DFT-HSE06 predicts that the (010) surface of MgY2F8 in C2/m (10.5 Å film) has an E_vac − E_VBM of 9.9 eV.
PBEsol+D3 gives the zinc monoselenide (010) surface in Pmmn, orthorhombic (18.4 Å thin film) an E_vac − E_VBM of 5.6 eV. In the lab, ZnSe (F-43m) shows an ionisation energy of 6.76 eV.
r2SCAN+SOC predicts that the Sc4BBrCl4 (010) surface in C2/m, monoclinic (3.6 Å thin film) has an E_vac − E_VBM of 3.1 eV.
r2SCAN+rVV10 gives the Pb4SnSe2Te3 (010) surface in Imm2, orthorhombic (6.3 Å thin film) an E_vac − E_VBM of 4.4 eV.